Calculated properties

Calculations on a slab model of the (11-20) surface of gadolinium sesquioxide (Gd2O3) (about 7 Å thick, with scandium in place of the outermost gadolinium) with HISS yield a maximum site-projected spin moment of 6.890 μ_B.

Calculations on a neutral gallium vacancy (site 1 of 3) in Ga4Ni3IrY2 (P-4m2, #115) (30-atom supercell, elemental reference states) with MACE-MPA-0 (machine-learned potential) yield an E_form of 1.8 eV.

With r2SCAN meta-GGA, we obtain for selenium at the bromine position in BeCsBr3 (R3m, #160) (1-in-27 replacement) a total spin magnetic moment of the cell of 1 μ_B and a maximum site-projected spin moment of 0.403 μ_B.

Calculations on boron at the germanium position (site 5 of 6) in germanium disulphide (GeS2) (Pc, #7) (1-in-12 replacement) with DFT (PBEsol) yield a substitution energy E_sub of 0.9 eV.

Calculations on NiCrSrP2 (I-4m2, #119) with r2SCAN meta-GGA yield a K_0 of 90 GPa.

Calculations on vanadium at the zinc position in ilmenite-type zinc metatitanate (R-3, #148) (7.14% V doping) with DFT (PBEsol) yield a theoretical max. energy gap near E_F of 2.510 eV and a theoretical E_gap (HOMO-LUMO) of 0.407 eV. Measurements on undoped ZnTiO3 (R-3) find a band gap of 3.1 eV.

Calculations on a neutral O vacancy (6-fold site) in KH3O2 (P21/c) (24-atom cell) with HSE06 hybrid DFT yield a theoretical max. energy gap near E_F of 6.191 eV and a theoretical E_gap (HOMO-LUMO) of 6.191 eV.

Calculations on the (0001) facet of dihafnium selenide (Hf2Se) (P63/mmc, #194) (12.2 Å thick film) with optB88-vdW yield an electron work function of 4.4 eV.

Calculations on Sr-åkermanite (distrontium magnesium disilicate) with DFT (PBEsol) (remark: doubtful) yield a harmonic average of the effective mass of holes over crystal directions of 3.483 m_e.

Calculations on PbGeI4 (C2/m, #12) with rVV10 yield a harmonic average of the effective mass of holes over crystal directions of 0.887 m_e.

With DFT (PBEsol), we obtain for Ag substituting for Sn in SnTiO3 (Pm) (1 in 6) a substitution energy E_sub of 2.4 eV.

Calculations on RuMn4W (F-43m, #216) with DFT (PBEsol) (remark: doubtful: the average over energy may be far from the value at the Fermi level itself, and can even change the other way) yield a density of states N(E) averaged over approximately E_F ± 0.4 eV of 1.279 states/eV per atom.

With HSE06 hybrid DFT, we obtain for antimony at the ruthenium position in WC-type ruthenium monoboride (1-in-18 replacement) a substitution energy E_sub of 5.3 eV.

With DFT (PBEsol), we obtain for a neutral gallium antisite on the platinum site (4-fold site) in Ga4Pt3IrSr2 (P-4m2, #115) (30-atom supercell, elemental reference states) (remark: doubtful: it relaxed to a cell whose proportions differ from the given one's by over 8%) an E_form of 1.5 eV.

Calculations on a neutral As vacancy (site 3 of 5) in In4Ga2PAs5 (Pm) (24-atom cell) with rev-vdW-DF2 (remark: doubtful) yield a total spin magnetic moment of the cell of 0.405 μ_B and a maximum site-projected spin moment of 0.045 μ_B.

Calculations on TaW2SnS8 (Cm) with optB86b-vdW (remark: doubtful: it includes the strain energy of another functional's geometry) yield an enthalpy of formation of -0.8 eV atom⁻¹.